Simulation summary

With ωB97M-V//ωB97X-D3(BJ), we obtain for the gas-phase dissociation WCl5(NHtBu)⁻ → WCl4(NHtBu) + Cl⁻ (remark: not checked against measurements; far from the other functionals) a dissociation energy at 0 K of 2.15 eV. With ωB97M-V//ωB97X-D3(BJ), we obtain for the gas-phase unimolecular decomposition of the SeH(NiPr₂) cation to Se(NiPr₂) + H⁺ (remark: not checked against measurements; the ion is at best metastable) a dissociation energy at 0 K of 8.80 eV. Calculations on the gas-phase dissociation Cu(nacnac)(PF3)⁻ → Cu(PF3)⁻ + nacnac (nacnac: N,N'-dimethyl-2,4-pentanediiminato) with ωB97M-V//ωB97X-D3(BJ) (remark: not checked against measurements) yield a dissociation energy at 0 K of 3.18 eV. With ωB97M-V//ωB97X-D3(BJ), we obtain for the gas-phase dissociation PtCl2(tmeda)⁻ (in loosely held pieces) → PtCl(tmeda) + Cl⁻ (tmeda: tetramethylethylenediamine) (remark: not checked against measurements) a dissociation energy at 0 K of 1.05 eV.